Calculated properties

DD-PBE0 on HSE06 geometries run on tetragonal SrTiO3 in I4/mcm, Al on Ti's site next to F on O's site, charge +1, spin 1/2, on the O site with 4 Sr and 2 Ti at a mean 2.49 Å, about C1 symmetry, nucleus: Sr with 11 O at 2.68 to 2.82 Å and 1 F at 2.94 Å, 2.72 Å from the atom with the most spin (remark: some of the distortion may be the host's own; the sign means little, as η is near 1) finished: quadrupole coupling eQVzz/h of ⁸⁷Sr = 13.4 MHz